First-principles data

| Formula | Case | Theory | Remark | Result |
|---|---|---|---|---|
| Si(100)-2×1 with both atoms of every dimer capped by a single H | reaction Si-H* + VCl4 → Si-VCl3* + HCl (ligand exchange on a hydrogen-ended surface), 1.18 nm² slab cell | r2SCAN+rVV10 | not checked against measurements | energy barrier measured from the adsorbed state 1.25 eV; transition state energy with respect to the isolated reactants 0.86 eV; ΔE‡_rev (adsorbed products) 0.39 eV; energetic span δE, max(Ej − Ei) with state j after state i, desorption included 1.25 eV |
| bare α-quartz SiO2(0001), closed by siloxane bridges | reaction N2H4 → NHNH2* + H* (dissociative adsorption), 1.44 nm² cell | HSE06-D3(BJ)//r2SCAN+rVV10 with a ωB97M-V cluster correction | r2SCAN+rVV10 missed its lab check on barriers; another bond may react more easily; may be largely strain; the saddle covers only part of the step; the saddle may be that of another motion | reaction barrier with respect to the adsorbed initial state 2.55 eV; ETS relative to the separated reactants 2.19 eV |
| otherwise uncovered germanium (001) surface with 2×1 periodicity | reaction SiHCl2* → SiCl2* + H* (decomposition of an adsorbed fragment; the group's H moves to a surface Ge atom that is bonded to its site, and its Si atom bonds to a surface Ge atom that is bonded to its site) at neighbouring atoms of two dimers in one row (Ge-SiHCl2 and Ge-H), 2.56 nm² slab cell | r2SCAN+rVV10 | this method missed its lab check on barriers; the reference surface relaxed to a lower form | activation energy 0.80 eV; activation energy for the back reaction 0.65 eV |